Q: What does SOGGA11 give for Sr2Cu7AgAs4 (Pm) (middle pair) (remark: doubtful: it includes the strain energy of another functional's geometry)?
A: The defect–defect interaction energy (negative if attractive) is -0.032 eV.

Task: estimate the LDA result for Ta9VMo6 (Cm) (close pair) (remark: doubtful: it includes the strain energy of another functional's geometry).
Answer: defect–defect interaction energy (negative if attractive) -0.060 eV

Q: What does GFN1-xTB (tight binding) give for LiW15 (R-3m) (close pair) (remark: doubtful: it includes the strain energy of another functional's geometry)?
A: The defect–defect interaction energy (negative if attractive) is 0.442 eV.

Task: estimate the r²SCAN+rVV10 result for In₆Ga₆PN₉As₂ (P3m1) (long dopant–dopant distance).
Answer: defect–defect interaction energy (negative if attractive) 0.417 eV

Q: What does LDA give for ordered Hf₀.₂₅Zr₁.₇₅S (P-3m1) (dopant pair: middle) (remark: doubtful: it includes the strain energy of another functional's geometry)?
A: The defect–defect interaction energy (negative if attractive) is -0.002 eV.

Task: estimate the r²SCAN result for Ti₄Ta₄C₇N (I-42m) (dopant pair: middle) (remark: doubtful).
Answer: defect–defect interaction energy (negative if attractive) 0.156 eV

Q: What does SevenNet-l3i5 (machine-learned potential) give for Rb6Zn3PTe5 (P-1) (far pair)?
A: The defect–defect interaction energy (negative if attractive) is -0.004 eV.

Q: What does optB88-vdW give for Sr₄Mg₂In₆Al₇Cd (C2) (dopants on nearby sites) (remark: doubtful: it includes the strain energy of another functional's geometry)?
A: The defect–defect interaction energy (negative if attractive) is 0.053 eV.

Q: What does PBEsol give for Y4IrSi7 (P-6m2) (middle pair) (remark: doubtful: the cell, or its vacuum, may be too small for this result)?
A: The defect–defect interaction energy (negative if attractive) is 0.855 eV.

Task: estimate the PBEsol result for Nb7ReRh8 (I4/mmm) (middle pair) (remark: doubtful).
Answer: defect–defect interaction energy (negative if attractive) 0.144 eV

Task: estimate the MACE-MPA-0+D3(BJ) (machine-learned potential) result for Be25As2Te27 (Imm2) (middle pair).
Answer: defect–defect interaction energy (negative if attractive) 0.179 eV

Q: What does r²SCAN+rVV10 give for In₆ReSe₇ (P1) (dopant pair: middle)?
A: The defect–defect interaction energy (negative if attractive) is -0.266 eV.

Q: What does PET-OMat-S (machine-learned potential) give for Ga₁₉Pb₂N₉P₁₂ (P1) (long dopant–dopant distance) (remark: doubtful: the cells may differ in a second way, such as a distortion that only some of them made, so their differences needn't come from the stated change)?
A: The defect–defect interaction energy (negative if attractive) is -0.199 eV.

Task: estimate the HSE06+D3(BJ) result for Ta₄BiS₇ (Cm) (dopant pair: middle) (remark: doubtful: it includes the strain energy of another functional's geometry).
Answer: defect–defect interaction energy (negative if attractive) 0.051 eV

Q: What does rVV10 give for Hf₁₃Re₂Te₁₀ (I4) (long dopant–dopant distance) (remark: doubtful)?
A: The defect–defect interaction energy (negative if attractive) is 1.139 eV.

Task: estimate the HISS result for SnPt₇Al₄ (Cm) (long dopant–dopant distance) (remark: doubtful: it includes the strain energy of another functional's geometry).
Answer: defect–defect interaction energy (negative if attractive) 1.410 eV